Simulation summary

Q: What does PBEsol, harmonic give for LiNdPb6 (Fm-3m) (element: Li)?
A: The single-axis r.m.s. vibration amplitude of lithium at 298 K calculated with the PBEsol functional is 0.290 Å.